Calculated properties

compound, case, theory, remark, result
the reaction CHCCCHO* → CCCHO* + CH* on Mo(110), -, harmonic transition-state theory on rev-vdW-DF2, this method missed its lab check on barriers, "log10 of the forward rate constant in s⁻¹ (200 °C) 5.7; log10 of the forward rate constant in s⁻¹ (300 °C) 7.0; log10 of the forward rate constant in s⁻¹ (400 °C) 7.9; log10 of the backward rate constant in s⁻¹ (300 °C, per site at unit coverages) 2.6"
the reaction Al(CH3)2* + TaF5* → Al(CH3)2F* + TaF4* on Al-terminated Al3Ta(110), -, harmonic transition-state theory on optB88-vdW//rev-vdW-DF2, the same calculation in rev-vdW-DF2 missed its lab check on barriers, "log10 of the forward rate constant in s⁻¹ (200 °C, per site at unit coverages) 11.7; log10 of the forward rate constant in s⁻¹ (300 °C, per site at unit coverages) 11.8; log10 of the forward rate constant in s⁻¹ (400 °C, per site at unit coverages) 11.9; log10 of the backward rate constant in s⁻¹ (300 °C, per site at unit coverages) 5.4"
breakdown of Rh(C2H4)2 already adsorbed on Al/Rh-terminated RhAl(110) into Rh(C2H4)* and C2H4*, -, harmonic transition-state theory on optB88-vdW//rev-vdW-DF2, the same calculation in rev-vdW-DF2 missed its lab check on barriers, "log10 of the forward rate constant in s⁻¹ (200 °C) 1.8; log10 of the forward rate constant in s⁻¹ (300 °C) 3.7; log10 of the forward rate constant in s⁻¹ (400 °C) 5.0; log10 of the backward rate constant in s⁻¹ (300 °C, per site at unit coverages) 3.5"
reaction (Cp)* → cyclo[CCHCHCHCH]* + H* on Si-terminated TiSi(210) (axes b < c < a), -, harmonic transition-state theory on rev-vdW-DF2, this method missed its lab check on barriers, "log10 of the forward rate constant in s⁻¹ (200 °C) -0.4; log10 of the forward rate constant in s⁻¹ (300 °C) 1.9; log10 of the forward rate constant in s⁻¹ (400 °C) 3.5; log10 of the backward rate constant in s⁻¹ (300 °C, per site at unit coverages) 1.1"
reaction CH2C(CH)CH2* + O* → CH2C(C)CH2* + OH* on the Ru(10-11) surface, -, harmonic transition-state theory on r²SCAN+rVV10//rev-vdW-DF2, the same calculation in rev-vdW-DF2 missed its lab check on barriers, "log10 of the forward rate constant in s⁻¹ (200 °C, per site at unit coverages) 0.1; log10 of the forward rate constant in s⁻¹ (300 °C, per site at unit coverages) 2.4; log10 of the forward rate constant in s⁻¹ (400 °C, per site at unit coverages) 4.0; log10 of the backward rate constant in s⁻¹ (300 °C, per site at unit coverages) 1.7"
the reaction SiCl3CH2CHCH2* → CH2CHCH2* + SiCl3* on Ni-terminated δ-Ni2Si(100) (axes b < a < c), -, harmonic transition-state theory on optB88-vdW//rev-vdW-DF2, the same calculation in rev-vdW-DF2 missed its lab check on barriers, "log10 of the forward rate constant in s⁻¹ (200 °C) -1.6; log10 of the forward rate constant in s⁻¹ (300 °C) 1.0; log10 of the forward rate constant in s⁻¹ (400 °C) 2.9; log10 of the backward rate constant in s⁻¹ (300 °C, per site at unit coverages) -5.5; log10 of the reaction probability per collision from the gas (300 °C) -2.9"
the reaction CHOH* → HCO* + H* on Al/Ir-terminated IrAl(110), -, harmonic transition-state theory on r²SCAN+rVV10//rev-vdW-DF2, the same calculation in rev-vdW-DF2 missed its lab check on barriers, "log10 of the forward rate constant in s⁻¹ (200 °C) 9.9; log10 of the forward rate constant in s⁻¹ (300 °C) 10.5; log10 of the forward rate constant in s⁻¹ (400 °C) 10.9; log10 of the backward rate constant in s⁻¹ (300 °C, per site at unit coverages) 3.5"
SiBr2(ads) → SiBr(ads) + Br(ads) on hexagonal MoSi2(10-11) (Si termination), -, harmonic transition-state theory on optB88-vdW//rev-vdW-DF2, the same calculation in rev-vdW-DF2 missed its lab check on barriers, log10 of the forward rate constant in s⁻¹ (200 °C) 9.6; log10 of the forward rate constant in s⁻¹ (300 °C) 10.1; log10 of the forward rate constant in s⁻¹ (400 °C) 10.4; log10 of the reaction probability per collision from the gas (300 °C) 0.0
elementary step Co(CH3CH(CH2)NC(CH3)NCH(CH3)CH3)(ads) → Co(ads) + CH3CH(CH2)NC(CH3)NCH(CH3)CH3(ads) on the Co(0001) surface, -, harmonic transition-state theory on optB88-vdW//rev-vdW-DF2, the same calculation in rev-vdW-DF2 missed its lab check on barriers, "log10 of the forward rate constant in s⁻¹ (200 °C) 2.2; log10 of the forward rate constant in s⁻¹ (300 °C) 3.9; log10 of the forward rate constant in s⁻¹ (400 °C) 5.2; log10 of the backward rate constant in s⁻¹ (300 °C, per site at unit coverages) 4.9"
CHC* dissociation into CH* and C* on the Si-terminated Mo5Si3(110) surface, -, harmonic transition-state theory on r²SCAN+rVV10//rev-vdW-DF2, "the same calculation in rev-vdW-DF2 missed its lab check on barriers; the barrier may be far too high, as the path may not begin at the reactant's lowest pose", "log10 of the forward rate constant in s⁻¹ (200 °C) -6.0; log10 of the forward rate constant in s⁻¹ (300 °C) -2.8; log10 of the forward rate constant in s⁻¹ (400 °C) -0.5; log10 of the backward rate constant in s⁻¹ (300 °C, per site at unit coverages) -0.5"
the reaction CH3CC* → CH2CC* + H* on Si-terminated MnP-type RhSi(011) (axes b < a < c), -, harmonic transition-state theory on r²SCAN+rVV10//rev-vdW-DF2, the same calculation in rev-vdW-DF2 missed its lab check on barriers, "log10 of the forward rate constant in s⁻¹ (200 °C) -6.2; log10 of the forward rate constant in s⁻¹ (300 °C) -2.8; log10 of the forward rate constant in s⁻¹ (400 °C) -0.5; log10 of the backward rate constant in s⁻¹ (300 °C, per site at unit coverages) 3.3"
scission of surface-bound Al(CH3)3 into surface-bound Al(CH3)2 and CH3 on Rh(111) predosed with Cl to 6.0 atoms/nm², surface cell area 1.01 nm², harmonic transition-state theory on r²SCAN+rVV10//rev-vdW-DF2, "the same calculation in rev-vdW-DF2 missed its lab check on clean surfaces' barriers; the layer rearranges into a higher form than its reference, and a lower one may exist; the slab's lower magnetic state isn't used; may be too fast, as any rise to the separated fragments isn't counted", "log10 of the forward rate constant in s⁻¹ (200 °C) 11.8; log10 of the forward rate constant in s⁻¹ (300 °C) 12.0; log10 of the forward rate constant in s⁻¹ (400 °C) 12.0; log10 of the reaction probability per collision from the gas (300 °C, if the layer doesn't block it) 0.0"